Computed values

- LaLuAl<sub>2</sub>O<sub>6</sub> in P-3m1, trigonal, at 20 GPa: r²SCAN cell volume per atom 11.3 Å^3/atom